At the rev-vdW-DF2 level, an ordered monolayer of the phosphonic acid C8H19O3P (R-PO(OH)2 → RPO3H* + ½ H2, R = octyl) on clean Nb(110) (5.21 molecules per nm², 2 per cell) (remark: this kind of calculation missed its lab check; such tilts were far too large) shows a mean chain tilt from the substrate normal of 22 deg. At the PBEsol on rescaled r²SCAN geometries level, an isolated 1.78 nm thick (10-10) slab of titanium (Ti) (space group No. 194) (14 atomic layers, both faces Ti-terminated and cut 0.85 Å above the next layer, 300 K, current along [1-210]) (remark: not checked against measurements; functionals differ widely on its moments) shows a G_ball/W of 15.4 G₀/nm, a ballistic conductance per unit cross-sectional area of 0.680 ×10¹⁵ S/m², a conductance per unit cross section relative to bulk in the ballistic limit of 1.04, a fraction of bulk conductivity at the same constant scattering time of 0.814 and a ratio of majority-spin to total ballistic conductance of 56 %. At the r²SCAN-D4/SMD//B3LYP-D4 level, the aqueous cleavage of the Si-Ge bond of SiF3-Ge(SiH3)3 (a cluster model of SiGe) by HF2⁻ (3 further explicit waters, etchant at 1 mol/L, associative path) (remark: this method missed its lab check) shows a free energy of the product complex with respect to the isolated reactants at 25 °C of -128.6 kJ mol⁻¹. At the optB86b-vdW on r²SCAN geometries level, Ir migration by the vacancy mechanism in Ta (space group Im-3m) (on Ta's site, paired with a vacancy of Ta) (remark: the same calculation in r2SCAN missed its lab check on differences between solutes) shows an activation energy of diffusion with equilibrium vacancies of 4.86 eV and an activation energy for diffusion with a frozen-in vacancy concentration of 1.67 eV. At the DFT-r2SCAN level, a-In-Ga-Zn-O (In:Ga:Zn = 10:1:1) containing an O_i defect (at a site where it rests at charge 0 as a peroxide ion, with O bonded to In at 2.12 Å, Ga at 2.15 Å, and O bonded to In at 2.17 Å, In at 2.18 Å) (remark: a learned potential made the glass; not checked against measurements, and a related check on crystals missed; a single hole may be bound too weakly; one site in one model; includes a lasting rearrangement of the glass; a lower form of another sort isn't counted) shows a double acceptor level (-1/-2) below E_c of 0.83 eV and a double acceptor level (-1/-2) above E_v of 0.16 eV. At the RPBE//rev-vdW-DF2 level, adsorbed SiH2CH3 on the Ni/Si-terminated (111) surface of NiSi at a cyclopentadienyl precoverage of 1.9 nm⁻² (1.54 nm² cell) (remark: the same calculation in rev-vdW-DF2 missed its lab check on clean surfaces; the clean surface's cell may differ in width) shows a change in adsorption energy relative to the clean surface (positive = weaker binding) of 0.02 eV. At the DFT-HSE06 level, polar orthorhombic (Pca21) Hf0.25Zr0.75O2 with Ga on 6.25% of the cation sites and compensating vacancies on 1.56% of the O sites (stress-free, one quasi-random Zr23Hf7Ga2O63 cell, single domain, axis 1 the long one and 3 along the polarization as counted from fluorite) (remark: not checked against measurements) shows an elastic constant C44 of 75 GPa, an elastic constant C55 of 55 GPa and an elastic constant C66 of 96 GPa. According to r²SCAN+rVV10, the reaction CH3* + H* → CH4(g) (recombinative desorption) at two top atoms that face each other across a trough (Ga-CH3 and Sb-H) on otherwise adsorbate-free GaSb(110) surface (1.58 nm² cell) has a R(C-H) in the transition-state geometry, new bond of 1.59 Å, a R(Ga-C) in the transition-state geometry, bond broken of 2.19 Å, a R(Sb-H) in the transition-state geometry, bond broken of 1.96 Å and a lower bound on the magnitude of the imaginary frequency at the transition state of 1167 cm⁻¹. According to r²SCAN-D4/SMD//B3LYP-D4, the reaction of SiF3(Si(GeH3)(SiH3)2) with HF in water to yield SiF4 and SiH(GeH3)(SiH3)2 (undissociated molecules at 1 mol/L in pure water, no explicit solvent) (remark: checked against only a few measurements; the continuum hydrates HF too weakly) has a ΔG_rxn at 25 °C of -117.5 kJ mol⁻¹. According to harmonic transition-state theory on r²SCAN+rVV10//rev-vdW-DF2, HCOOH* dissociation into HCOO* + H* on the Rh(111) surface at an acac coverage of 1.9 nm⁻² (1.57 nm² cell, acac: acetylacetonate) (remark: the same calculation in rev-vdW-DF2 missed its lab check on clean surfaces' barriers; any barrier to entering the layer is left out; the slab's lower magnetic state isn't used) has a log10 of the reactive sticking probability at 300 °C, assuming no blocking by the layer of 0.0. At the HSE06-D3//r²SCAN+rVV10 level, GaN(10-10) with one NH2 on each top Ga and one H on each top N, with adsorbed CF2 (coverage 1.01 per nm², reacted: CH2NF2 (with NH2 from the surface, on Ga)) (remark: not checked against measurements; other products may be lower) shows a reactive chemisorption energy, gas-phase reference (negative = exothermic) of -2.27 eV. According to HSE06 on r²SCAN geometries, an O atom (bonded to 2 In and 2 Zn; 3.98 Å from the defect) at interstitial H (charge -1; as H on metal; nearest metals Zn at 1.8 Å, Ga at 1.8 Å, Zn at 2.2 Å, Zn at 2.5 Å and Zn at 2.7 Å) in amorphous In-Ga-Zn-O (In:Ga:Zn = 1:1:4) (remark: such values missed their lab check; a learned potential made the glass; usually not the lowest form at this charge) has a ¹⁷O C_Q of 2.51 MHz. At the r²SCAN with half a core hole level, a hydroxyl's O at interstitial H (charge +1) in amorphous In-Ga-Zn-O (In:Ga:Zn = 2:2:1) (remark: such values missed their lab check; a learned potential made the glass; some sites include a lasting rearrangement of the glass) shows a shift in the centre of gravity of the O K-edge absorption with respect to the same atom in the absence of the defect, mean across the 3 sites with 2 In and 1 Ga bonded neighbours of 1.21 eV, a shift in the centre of gravity of the O K-edge absorption with respect to the same atom in the absence of the defect, mean across the 4 sites with 2 In and 1 Zn bonded neighbours of 1.44 eV, a ΔE_centroid(O K-edge), defect minus pristine at the same atom, mean of 4 sites bonded to 3 In of 1.50 eV, a shift in the centre of gravity of the O K-edge absorption with respect to the same atom in the absence of the defect, mean across the 5 sites with 1 In and 1 Ga bonded neighbours of 1.43 eV, a shift of the O K-edge absorption centroid relative to the same atom without the defect, mean over the 4 sites bonded to 1 In, 1 Ga and 1 Zn of 1.20 eV and a shift in the centre of gravity of the O K-edge absorption with respect to the same atom in the absence of the defect, mean across the 3 sites with 1 In and 1 Zn bonded neighbours of 1.33 eV. At the HSE06 ΔSCF on r²SCAN geometries level, the Hf–vacancy complex (Hf_Al–V_Al) in α-aluminium oxide (space group No. 167) (charge -2, atom: O with 3 Al at 1.75 to 1.84 Å, 2.1 Å from the defect) (remark: such values missed their lab check) shows an O 1s core-level shift relative to the perfect crystal of -1.69 eV. According to DFT-r2SCAN, titanium mononitride (TiN) (space group No. 225) (under a constant hydrostatic pressure of 8 GPa, in tension along [111], other stresses relaxed, stress and strain counted from the hydrostatic state) (remark: past the first instability in r2SCAN) has a stiffness of the softest long-wavelength acoustic mode at a tensile strain of 17.5% of 44.1 GPa. According to DFT-HSE06, the Cu–In complex (Cu_Zn–In_Zn) in zinc(II) oxide (ZnO) (charge +1, spin 1/2, about C1 symmetry, nucleus: O with 1 Cu at 1.93 Å and 3 Zn at 1.98 to 1.99 Å, 1.93 Å from the atom with the most spin) has a N_p↑ − N_p↓ in the atom's PAW sphere of 0.068 electrons. According to rev-vdW-DF2, the reaction Pt(acac)2(g) + 19 O3(g) → Pt(s) + 6 CO2(g) + 4 CO(g) + 19 O2(g) + 7 H2O(g) (acac: acetylacetonate) (remark: this method missed its lab check, putting depositions too far uphill) has a reaction energy (electronic) of -60.37 eV, a Gibbs free energy of reaction at 200 °C and 1 bar partial pressure of each gas of -71.76 eV, a Gibbs free energy of reaction at 300 °C and 1 bar partial pressure of each gas of -74.13 eV and a Gibbs free energy of reaction at 400 °C and 1 bar partial pressure of each gas of -76.44 eV. At the HSE06-D3(BJ)//r²SCAN+rVV10 with a ωB97M-V cluster correction level, the etch step (*O)3Si(OH) + H2O(g) → (*O)2Si(OH)2 + *OH (H2O breaking the Si-O back bond) on α-cristobalite SiO2(101) surface with 4.9 NH2 groups per nm² (1.63 nm² cell) (remark: not checked against measurements; the surface is metastable, as it has a lower form) shows a ΔE_ads prior to reaction (< 0 when bound) of -0.52 eV and an energy of the product state with respect to the non-interacting reactants of -0.02 eV. At the transition-state theory with Eckart tunneling on CCSD(T)//ωB97X-D3(BJ) level, the protonolysis reaction Hf(OH)Cl3(g) + H2O(g) → Hf(OH)2Cl2(g) + HCl(g) (remark: the same calculation in ωB97M-V missed its lab check on rates; its basis overbinds saddles with such heavy atoms, so the barrier is probably too low) shows a log10 of the high-pressure-limit rate constant (cm³ molecule⁻¹ s⁻¹) at 100 °C of -15.8, a log10 of the high-pressure-limit rate constant (cm³ molecule⁻¹ s⁻¹) at 200 °C of -15.1, a log10 of the high-pressure-limit rate constant (cm³ molecule⁻¹ s⁻¹) at 300 °C of -14.7 and a log10 of the high-pressure-limit rate constant (cm³ molecule⁻¹ s⁻¹) at 400 °C of -14.3. At the DFT-r2SCAN level, interstitial Cl diffusion in cobalt monosilicide (CoSi) (space group No. 198) (at the highest saddle for diffusion in three dimensions, Cl next to 2 Co and 3 Si, host Co displaced off the lattice sites) (remark: rough, from a coarse k-mesh) shows a relaxation volume ΔV_rel of 25.7 Å3. At the DD-PBE0 on HSE06 geometries level, the Mg–N complex (Mg_Ti–N_O) in anatase titania (charge 0, spin 1/2, about Cs symmetry, nucleus: O with 1 N at 1.36 Å and 3 Ti at 2.06 to 2.60 Å, 1.36 Å from the atom with the most spin) shows an isotropic part of the ¹⁷O hyperfine tensor of -26.6 MHz, a ¹⁷O dipolar hyperfine coupling T (A∥ = a_iso + 2T) of -53.3 MHz, a ¹⁷O NQCC of -9.92 MHz and a Voronoi atomic spin population ρ of 0.297 electrons. According to DFT-r2SCAN, a triply Ge-backbonded Ge dangling-bond defect with additional H close to where GeO2 meets the (001) face of germanium (0.8 Å into the Ge from interface 1) (remark: one site in one model; shallow levels aren't counted; a lower structure may be missing) has a stable charge state throughout the Ge band gap of 0.00 e. According to r²SCAN+rVV10//rev-vdW-DF2, the dissociation of adsorbed Mo(N(CH3)2)4 into adsorbed Mo(N(CH3)2)3 and adsorbed N(CH3)2 on Mo(321) carrying 10.8 H atoms per nm² (1.67 nm² cell) (remark: the same calculation in rev-vdW-DF2 missed its lab check on clean surfaces' barriers) has a reaction barrier measured from the adsorbed reactant of 0.27 eV and a saddle-point energy with respect to the gaseous reactant of -3.04 eV. At the r²SCAN on HSE06 geometries level, Sn on Hf's site next to W on Hf's site in monoclinic HfO2 (space group P21/c) (charge +1, spin 1/2, about C1 symmetry, nucleus: O with 1 W at 1.93 Å and 2 Hf at 2.17 Å, 1.93 Å from the atom with the most spin) (remark: the sign means little, as η is near 1) shows a ¹⁷O NQCC of 2.51 MHz.